First-principles data

Q: What does DFT (r2SCAN) give for Hf2HgSnB3 [No. 164]?
A: The energy of formation is -0.67 eV per atom.

Task: estimate the DFT (r2SCAN) result for LuCo2Sn [Fm-3m].
Answer: net moment 0.00 μB per atom

Q: What does hybrid DFT (HSE06) give for AuScO2 [P63/mmc]?
A: The energy of formation is -2.32 eV per atom.

Q: What does DFT (r2SCAN) give for TiV47Ga15BC16 [No. 6]?
A: The net moment is 0.00 μB per atom.

Q: What does DFT (r2SCAN) give for a neutral vacancy on the N sublattice (VN) in Ca3N2 [No. 60] (remark: unsure)?
A: The change of the net moment by a vacancy is 0.00 μB.

Q: What does r2SCAN+rVV10 give for Pt7AuSb16 [R-3]?
A: The net moment is 0.00 μB per atom.

Task: estimate the DFT (r2SCAN) result for B2 RuGa [No. 221].
Answer: net moment 0.00 μB per atom

Task: estimate the DFT (PBEsol) result for the (0001) Hf6Sn3C4 surface [No. 187].
Answer: surface energy 0.80 J/m²

Task: estimate the DFT (r2SCAN) result for kappa-phase Hf9Re4Co.
Answer: shear modulus 74 GPa and Young's modulus 194 GPa

Q: What does DFT (r2SCAN) give for Al4Nb3O14 [No. 2]?
A: The density is 4.75 g/cm³, the energy above competing phases is 97 meV/atom and the cohesive energy is 6.44 eV/atom.

Q: What does r2SCAN+rVV10 give for Zn2NF [No. 122]?
A: The density is 5.23 g/cm³, the energy above competing phases is 33 meV/atom and the cohesive energy is 3.27 eV/atom.

Task: estimate the hybrid DFT (HSE06) result for WO3 [No. 147].
Answer: theoretical band gap 3.44 eV
When WO3 (P21/c) is measured, the band gap is 2.76 eV.